Calculations on monoclinic Rb4Sn2Te7 (C2) with r2SCAN+rVV10 yield a theoretical density of 4.45 g cm⁻³, a decomposition energy (negative if stable) of 27 meV per atom and a cohesive energy of 2.90 eV atom⁻¹.

With r2SCAN, we obtain for MgScZrN3 (C2/m) a theoretical density of 4.90 g cm⁻³, a decomposition energy (negative if stable) of 6 meV per atom and a cohesive energy of 6.09 eV atom⁻¹.

Calculations on cubic LiNi2Si (Fm-3m) with r2SCAN yield a theoretical density of 6.13 g cm⁻³, a cohesive energy of 4.37 eV atom⁻¹ and a density of states at the Fermi energy of 0.541 per eV per atom.

Calculations on BaLa2CdSe5 (I4/mcm) with r2SCAN+rVV10 yield a theoretical density of 6.01 g cm⁻³, a decomposition energy (negative if stable) of 46 meV per atom and a cohesive energy of 4.80 eV atom⁻¹.

Calculations on triclinic Ag16PdTa15O47F (P1) with r2SCANh yield a theoretical density of 9.18 g cm⁻³ and a decomposition energy (negative if stable) of 17 meV per atom.

With r2SCAN, we obtain for trigonal Ac2O2S (P-3m1) a theoretical density of 7.77 g cm⁻³, a decomposition energy (negative if stable) of -117 meV per atom and a cohesive energy of 6.55 eV atom⁻¹.

With r2SCAN, we obtain for monoclinic GeSb2O7 (C2/c) a theoretical density of 6.58 g cm⁻³, a decomposition energy (negative if stable) of 30 meV per atom and a cohesive energy of 4.39 eV atom⁻¹.

Calculations on monoclinic Ta3Ni5Sb5 (C2) with r2SCAN yield a theoretical density of 9.46 g cm⁻³, a decomposition energy (negative if stable) of -60 meV per atom and a cohesive energy of 4.92 eV atom⁻¹.

With r2SCAN+rVV10, we obtain for trigonal Zn2GaSbN4 (P-3m1) a theoretical density of 7.02 g cm⁻³, a decomposition energy (negative if stable) of 220 meV per atom and a cohesive energy of 3.55 eV atom⁻¹.

With r2SCAN, we obtain for monoclinic Au5Al12Si (C2/m) a theoretical density of 6.86 g cm⁻³, a decomposition energy (negative if stable) of -3 meV per atom, a cohesive energy of 4.01 eV atom⁻¹ and a density of states at the Fermi energy of 0.19 per eV per atom.

Calculations on rhombohedral Ti3Pd2C2 (R-3m) with r2SCAN yield a theoretical density of 7.13 g cm⁻³, a decomposition energy (negative if stable) of 54 meV per atom, a cohesive energy of 6.15 eV atom⁻¹ and a density of states at the Fermi energy of 0.40 per eV per atom.

Calculations on tetragonal Ga2MoO6 (P42/mnm) with r2SCAN+U yield a theoretical density of 5.93 g cm⁻³ and a decomposition energy (negative if stable) of 63 meV per atom.